* dissociation step [Co(HO2)(H2O)5]⁺ = [Co(HO2)(OH)(H2O)4] + H⁺ (aqueous), ligand, in any protonation state: peroxide: PBE0-D3(BJ)/SMD//B3LYP-D4 with no outer waters and a literature proton hydration energy (remark: the same calculation in ωB97M-V/SMD missed its lab check; the method's mean absolute error on like measurements is 4.1 log units) pKa at 25 °C 12.8
* am-Ga2O3, O atom (bonded to 3 Ga; 2.53 Å from the defect) at interstitial H (charge +1; as a hydroxyl; nearest metals Ga at 2.3 Å, Ga at 2.3 Å, Ga at 2.8 Å, Ga at 2.8 Å and Ga at 3.2 Å): LAK on r2SCAN geometries (remark: such values missed their lab check; a learned potential made the glass) quadrupole coupling C_Q of ¹⁷O 6.30 MHz